Computed values

Q: What does DFT (r2SCAN) give for tetragonal HfZrMo intermetallic (space group I4mm)?
A: The lattice constant a is 3.391 Å, the lattice constant c is 10.47 Å, the density is 10.08 g/cm³, the mean distance to the nearest neighbour is 2.847 Å and the shortest distance between two atoms is 2.837 Å.

Q: What does mBEEF give for Mo substituting for Sn in rutile SnO2 (space group P42/mnm) (1 in 8)?
A: The calculated widest gap near the Fermi level is 0.921 eV and the calculated gap between filled and empty levels is 0.000 eV.
Measurements on undoped SnO2 (rutile, P42/mnm) find a band gap of 3.5 eV.

Task: estimate the DFT-PBEsol result for the (10-10) surface of hexagonal Sc3Pd2Zn3 intermetallic (space group P-62m) (6.0 Å thick layer).
Answer: work function 3.56 eV

Task: estimate the DFT-PBEsol result for the neutral oxygen interstitial (O_i) in tetragonal LaCr2Si2C (space group P4/mmm) (relative to the pure elements, supercell of 24 atoms).
Answer: defect formation energy -1.73 eV

Task: estimate the TPSS result for monoclinic Sc2In2AlGa2N7 (space group Cm).
Answer: mean electron mass 0.20 m_e

Task: estimate the OFR2 result for a (110)-oriented slab of IrCu intermetallic (t_film ≈ 8 Å, surface ∥ parent {110}_tet, Ag replacing the outermost Cu).
Answer: work function 5.02 eV

Q: What does DFT-PBEsol give for the (110) surface of tetragonal Ti4VPd3 intermetallic (space group P4/mmm) (6.1 Å thick layer) (remark: doubtful: the average over energy may be far from the value at the Fermi level itself, and can even change the other way)?
A: The density of states within about 0.2 eV of the Fermi level is 1.247 states/eV per atom.

Task: estimate the DFT (r2SCAN) result for an antimony dopant on a molybdenum site (SbMo) in orthorhombic molybdenum diphosphide (space group Cmc21) (on 1 of 12 sublattice sites).
Answer: density of states within about 0.4 eV of the Fermi level 0.242 states/eV per atom